DFT results

amorphous InGaZnO4, H atom (neighbours Ga at 1.69 Å (which has 3 O), Zn at 1.74 Å (3 O); nearest O at 2.56 and 2.65 Å) at interstitial H (charge -1; as H on metal; nearest metals Ga at 1.7 Å, Zn at 1.7 Å, Ga at 3.0 Å, In at 3.3 Å and Ga at 3.4 Å) by r2SCAN meta-GGA (remark: such values missed their lab check, which had only other elements; a learned potential made the glass; the structure isn't a minimum in HSE06; usually not the lowest form at this charge) → nuclear quadrupole coupling constant C_Q of ²H 0.060 MHz, quadrupolar asymmetry 0.39